At the RPBE + Boltzmann transport level, CrB-type AlZr [Cmcm] (remark: the same calculation in r2SCAN missed its lab check) shows an electron-phonon resistivity at 673 K along [100] of 46.8 micro-ohm cm, a b-axis phonon-limited resistivity at 673 K of 129 micro-ohm cm, a ρph along the c axis at 673 K of 110 micro-ohm cm and a phonon-limited electrical resistivity at 673 K, averaged over directions of 78.6 micro-ohm cm.
At the hybrid DFT (HSE06) level, C replacing N (C_N) in cubic boron nitride [F-43m] (ground-state structure at each charge state q) (remark: not checked against measurements) shows a formation enthalpy change ΔHf of the defect (q = -1, EF = E_VBM) at -1.5% hydrostatic volumetric strain of 82 meV, a formation enthalpy change ΔHf of the defect (q = -1, EF = E_VBM) at +1.5% hydrostatic volumetric strain of -81 meV, a formation energy relative to the unstrained crystal at -2% biaxial strain in the (001) plane, most stable orientation, defect charge -1, Fermi energy at the valence band edge of 63 meV, a formation energy relative to the unstrained crystal at +2% biaxial strain in the (001) plane, most stable orientation, defect charge -1, Fermi energy at the valence band edge of -352 meV, a change in defect formation energy at -1% strain under uniaxial stress along [110] for charge state -1, most favorable orientation, Fermi level at the VBM of -10 meV and a change in defect formation energy at +1% strain under uniaxial stress along [110] for charge state -1, most favorable orientation, Fermi level at the VBM of -90 meV.
According to r2SCAN-D4//ωB97X-D3(BJ), the reaction AsF(g) → As(g) + F(g) (remark: not checked against measurements) has a ΔE_diss(0 K) of 4.29 eV.
According to r2SCAN+rVV10, Pt single atom on freestanding 1H-MoS2 (monolayer) with a 21.8° tilt grain boundary of 5-7 dislocation cores and S-S bonds (adsorption configuration, supercell of 120 atoms excluding the adatom) (remark: the cell has a second, opposite boundary) has an absolute HOMO level on the vacuum scale, atom side of -5.41 eV and an energy of the lowest unoccupied state referenced to the atom-side vacuum level of -5.37 eV.
At the r2SCAN+rVV10 level, the band of the scissor of NH2 bonded to Si (6 modes per cell) on β-Si3N4(10-10) surface terminated with 4.5 NH2 and 4.5 NH per nm² (cell covering 1.3 square nanometres) (remark: not checked against measurements) shows a per-cell infrared absorption intensity for light polarized normal to the surface of 130 km/mol.
According to r2SCAN-D4/SMD//B3LYP-D4, the transformation of H2O2 plus SiF(OH)(SiH3)2 into H2O plus SiF(OH)(SiH3)(OSiH3) under aqueous conditions (undissociated species, c = 1 mol/L, pure H2O as implicit solvent only) (remark: checked against only a few measurements) has a ΔrG(25 °C) of -536.7 kJ mol⁻¹.
According to LAK on r2SCAN geometries, an O atom (bonded to 2 In and 2 Ga; 2.73 Å from the defect) at an O vacancy holding two H (charge 0; as two H on metals; the missing O was bonded to 1 In and 2 Ga; nearest metals Ga at 1.8 Å, In at 2.1 Å, Ga at 2.9 Å, Ga at 3.0 Å and Ga at 3.3 Å) in amorphous In-Ga oxide (In:Ga = 1:1) (remark: such values missed their lab check; a learned potential made the glass; includes a lasting rearrangement of the glass) has a ¹⁷O QCC (C_Q) of -2.57 MHz.
At the r2SCAN+rVV10 level, Cu adatom on free-standing 1H-WS2 monolayer with a W monovacancy (at the relaxed adatom position) (remark: this method missed its lab check) shows an atom-to-midplane distance of the sheet of 0.49 Å.